DFT results

RPBE-D3//r2SCAN+rVV10 run on octafluorocyclobutane adsorbed on bare α-quartz SiO2(0001), closed by siloxane bridges, coverage 0.70 per nm², intact (remark: not checked against measurements) finished: adsorption energy (negative if bound) = -0.20 eV
RPBE//rev-vdW-DF2 run on HCOOH on CH2CHCH2/Rh(111) at a precoverage of 3.0 CH2CHCH2/nm², 1.01 nm² cell (remark: the same calculation in rev-vdW-DF2 missed its lab check on clean surfaces) finished: adsorption energy E_ads (negative = bound) = 0.47 eV
r2SCAN+rVV10 run on NH3 adsorbed on bare β-Si3N4(0001), coverage 0.67 per nm², intact (remark: not checked against measurements; the surface is metastable, as it has a lower form) finished: adsorption energy (negative if bound) = -2.92 eV
RPBE//rev-vdW-DF2 run on C2H2 adsorbed on Si-terminated NiSi2(111) (remark: the same calculation in rev-vdW-DF2 missed its lab check) finished: adsorption energy E_ads (negative = bound) = -1.28 eV, formation energy relative to CH4(g) and H2(g) = 3.26 eV